{"compound": "lithium beryllium arsenide LiBeAs", "space_group": "P4/nmm, tetragonal", "method": "HSE06", "formation energy [eV per atom]": -0.6}
{"compound": "Na24BeTe7F12", "space_group": "P3m1, trigonal", "method": "r2SCAN", "formation energy [eV per atom]": -2.1}
{"compound": "Ti3RhH", "space_group": "P42/mmc", "method": "r2SCAN+rVV10", "formation energy [eV per atom]": -0.4}
{"compound": "ytterbium zinc phosphide YbZn2P2", "space_group": "P-3m1, trigonal", "method": "r2SCAN", "formation energy [eV per atom]": -0.9}
{"compound": "CsK2As7P4", "space_group": "P1, triclinic", "method": "r2SCAN+rVV10", "formation energy [eV per atom]": -0.3}
{"compound": "Bi4O7", "space_group": "P212121", "system": "no spin", "method": "r2SCAN+rVV10", "formation energy [eV per atom]": -1.2}
{"compound": "lutetium technetium silicide LuTc2Si2", "space_group": "I4/mmm, tetragonal", "method": "r2SCAN", "formation energy [eV per atom]": -0.6}
{"compound": "SnGeSe2", "space_group": "P4/mmm", "method": "r2SCAN+rVV10", "formation energy [eV per atom]": -0.3}
{"compound": "sodium strontium mercury antimonide Na2SrHgSb2", "space_group": "P3m1, trigonal", "method": "r2SCAN+rVV10", "formation energy [eV per atom]": -0.6}
{"compound": "LiMgN (lithium magnesium nitride)", "space_group": "Pnma, orthorhombic", "method": "r2SCAN", "formation energy [eV per atom]": -0.8}
{"compound": "CuZnTeI", "space_group": "I2_12_12_1, orthorhombic", "method": "HSE06", "formation energy [eV per atom]": -0.5}
{"compound": "barium iridium germanide BaIrGe3", "space_group": "I4mm, tetragonal", "method": "r2SCAN", "formation energy [eV per atom]": -0.6}
{"compound": "Mg(ClO2)2 (magnesium chlorite)", "space_group": "C2/c, monoclinic", "method": "r2SCAN+rVV10", "formation energy [eV per atom]": -0.8}
{"compound": "NaHg3 intermetallic", "space_group": "P6_3/mmc, hexagonal", "method": "PBEsol", "formation energy [eV per atom]": -0.2}
{"compound": "Si6B2As4O21", "space_group": "P3, trigonal", "method": "r2SCAN+rVV10", "formation energy [eV per atom]": -2.4}
{"compound": "rubidium indium bromide RbIn4Br5", "space_group": "P4/mmm, tetragonal", "method": "r2SCAN", "formation energy [eV per atom]": -1.0}
{"compound": "lithium nickel manganese oxide Li2NiMnO4", "space_group": "C2/m, monoclinic", "method": "r2SCAN+U", "formation energy [eV per atom]": -1.9}
{"compound": "YPd2Be3 intermetallic", "space_group": "Cmmm, orthorhombic", "method": "r2SCAN", "formation energy [eV per atom]": -0.5}
{"compound": "vanadium osmium antimonide VOsSb", "space_group": "F-43m, cubic", "method": "r2SCAN", "formation energy [eV per atom]": -0.2}
{"compound": "ZnAl intermetallic", "space_group": "P6_3/mmc, hexagonal", "method": "r2SCAN", "formation energy [eV per atom]": 0.0}
{"compound": "LiHg2Zn intermetallic", "space_group": "Cmcm, orthorhombic", "method": "r2SCAN", "formation energy [eV per atom]": -0.2}
{"compound": "magnesium mercury bromide MgHgBr2", "space_group": "R-3m, rhombohedral", "method": "r2SCAN+rVV10", "formation energy [eV per atom]": -1.2}
{"compound": "strontium aluminum silicide SrAl3Si", "space_group": "P4/mmm, tetragonal", "method": "r2SCAN", "formation energy [eV per atom]": -0.2}
{"compound": "lead tin fluoride PbSnF6", "space_group": "R-3, rhombohedral", "method": "r2SCAN", "formation energy [eV per atom]": -2.7}
{"compound": "La2MnPtO6", "space_group": "R-3", "method": "r2SCAN", "formation energy [eV per atom]": -2.5}
{"compound": "RbGeCl3 (rubidium germanium chloride)", "space_group": "R3m, rhombohedral", "method": "HSE06", "formation energy [eV per atom]": -1.4}
{"compound": "hafnium zirconium iridium sulfide Hf2Zr3Ir3S", "space_group": "P6_3/mcm, hexagonal", "method": "r2SCAN", "formation energy [eV per atom]": -1.1}
{"compound": "LiHgCd2", "space_group": "Cmcm", "method": "r2SCAN", "formation energy [eV per atom]": -0.2}
{"compound": "KAgF4 (potassium tetrafluoroargentate(III))", "space_group": "I4/mcm, tetragonal", "method": "r2SCAN", "formation energy [eV per atom]": -1.9}
{"compound": "LiMgAl2 intermetallic", "space_group": "F-43m, cubic", "method": "r2SCAN", "formation energy [eV per atom]": 0.0}
{"compound": "Tl3IF2", "space_group": "P-3m1, trigonal", "method": "r2SCAN", "formation energy [eV per atom]": -1.4}
{"compound": "PdIn2Te3", "space_group": "P-3m1", "method": "PBEsol", "formation energy [eV per atom]": -0.3}